Task: estimate the DFT-PBEsol result for Nb4V2CN5 (P3m1).
Answer: DOS within ~0.4 eV of EF 0.362 states/eV per atom, Voigt–Reuss–Hill shear modulus 190.3 GPa, Young's modulus (Voigt–Reuss–Hill average) 479.0 GPa, elastic tensor component C11 593.2 GPa, elastic tensor component C12 203.2 GPa and elastic tensor component C13 178.5 GPa

Q: What does DFT-PBEsol give for orthorhombic VIr (+1.2% uniaxial strain along [010])?
A: The wavenumber of the lowest-lying optical phonon at the Brillouin zone centre (negative if imaginary) is 120.5 cm-1.

Task: estimate the DFT (LDA) result for In2Te5 (I4/m, No. 87) (-4.5% biaxial strain in the (001) plane).
Answer: energy difference ΔE with respect to the unstrained lattice 28.55 meV per atom and average in-plane stress (σxx + σyy)/2 (tensile > 0) -3.664 GPa

Q: What does DFT-PBEsol give for AgAuAl2O4 (P-6m2, No. 187) (1 + 1 superlattice)?
A: The directionally averaged hole effective mass (harmonic mean) is 0.434 m_e, the Voigt–Reuss–Hill shear modulus is 68.26 GPa, the Young's modulus (Voigt–Reuss–Hill average) is 182.0 GPa, the ω_max(Γ) of the simulation cell is 776.2 cm-1 and the ν (Hill average) is 0.333.

Q: What does DFT-HSE06 give for Al5P2As2Sb (R3m)?
A: The calculated direct gap Eg,dir is 1.493 eV and the directionally averaged hole effective mass (harmonic mean) is 0.288 m_e.

Task: estimate the DFT-PBEsol result for Mg2Zn3S3Se2 (R3m, No. 160).
Answer: wavenumber of the lowest-lying optical phonon at the Brillouin zone centre (negative if imaginary) 32.52 cm-1, direction-averaged lattice contribution to the thermal conductivity at 300 K 8.328 W/mK, κL perpendicular to c at 300 K 9.913 W/mK and average lattice thermal conductivity of the isotopically pure crystal at 300 K 8.657 W/mK

Task: estimate the r²SCAN+rVV10 result for WNi2 (Immm, No. 71) (-1% biaxial strain in the (001) plane).
Answer: cell volume per atom 12 Å³/atom

Task: estimate the DFT-r2SCAN result for ordered Sn0.5Si0.125Ge0.375 (R3m, No. 160).
Answer: cell volume per atom 28 Å³/atom

Task: estimate the r²SCAN+D3(BJ)-ATM result for Ca3PF3 (P21/m, No. 11).
Answer: cell volume per atom 20 Å³/atom

Q: What does DFT (LDA) give for ordered AgIn0.5Ga0.5 (P4/mmm, No. 123) (remark: doubtful)?
A: The Fermi velocity averaged over the Fermi surface is 11.01 10⁵ m/s.

Task: estimate the PET-OMat-S (machine-learned potential) result for KInSe (Cmcm, No. 63) (on the lattice of KAuSe) (remark: without LO-TO splitting).
Answer: highest phonon wavenumber at q = 0 (without LO–TO splitting) 210 cm-1

Q: What does DFT-PBEsol give for Ti2Pb (Cmcm, No. 63)?
A: The wavenumber of the lowest-lying optical phonon at the Brillouin zone centre (negative if imaginary) is 64.88 cm-1.

Task: estimate the DD-PBE0 result for BaCO3 (R32, No. 155).
Answer: calculated VBM–CBM gap 7.9 eV

Task: estimate the DFT-PBEsol result for La2Ru2Zn (Immm, No. 71).
Answer: cell volume per atom 21 Å³/atom

Q: What does DFT-r2SCAN give for BeCd3S4 (P-43m) (-0.5% biaxial strain in the (001) plane) (remark: without LO-TO splitting)?
A: The highest phonon wavenumber at q = 0 (without LO–TO splitting) is 458 cm-1.

Task: estimate the DFT-HSE06 result for Rb2AgAuTe2 (P-6m2, No. 187).
Answer: calculated VBM–CBM gap 0.2 eV